DFT results

Ni<sub>4</sub>HgCa (F-43m, cubic) was studied in PBEsol+SOC, where its density of states within about 0.2 eV of the Fermi energy equals 1.278 states/eV per atom and its largest on-site spin moment equals 0.049 μB.

LiNaRb<sub>2</sub>Br<sub>4</sub> (P4mm, tetragonal) was studied in DFT (r2SCAN) (remark: doubtful: the cell and its end members may not have kept one structure), where its RbLiBr<sub>2</sub>–RbNaBr<sub>2</sub> mixing energy (P4/nmm endmembers as reference) equals 4.143 meV atom⁻¹.

Within SCAN+rVV10, Rb<sub>2</sub>AsF<sub>5</sub> (I4mm, tetragonal) (remark: doubtful) is found to have an electron band mass of 3.12 m_0.

Within r2SCAN+SOC, Cu<sub>3</sub>RhMg<sub>4</sub> (P4/mmm, tetragonal) is found to have a mean atomic volume of 15 Å^3/atom.

Within PET-OMAD-S (machine-learned potential), AgAlSiSe4 (I-4) (-2% uniaxial strain along [001]) is found to have a mean atomic volume of 24 Å^3/atom.

Within BEEF-vdW, SnHgAg<sub>2</sub>Se<sub>2</sub>S<sub>2</sub> (C2, monoclinic) is found to have a mean atomic volume of 28 Å^3/atom.

Within MS-B86bl, ZnHg<sub>3</sub>Se<sub>4</sub> (I-42m, tetragonal) is found to have a mean atomic volume of 28 Å^3/atom.

Within DFT (r2SCAN), Mg3NSb (Pm-3m) is found to have a K<sub>0</sub> of 87 GPa.

Within DFT (r2SCAN), Al<sub>4</sub>NbTi (Amm2, orthorhombic) is found to have a λ<sub>e</sub>-ph of 0.254 and an electron mean free path at room temperature of 10.78 nm.

Within DFT (LDA), PtRhRuW (Pmmm, orthorhombic) (at the lattice parameters of NbRuRhPt) is found to have a density of states within about 0.2 eV of the Fermi energy of 0.824 states/eV per atom and an average Fermi velocity of 3.696 10⁵ m/s.

Pb<sub>3</sub>HgS<sub>3</sub>Se (Pmmm, orthorhombic) was studied in DFT (r2SCAN), where its calculated bandgap equals 0.0 eV.

AuPtTi<sub>6</sub> (Pm-3, cubic) was studied in DFT (r2SCAN), where its calculated bandgap equals 0.0 eV.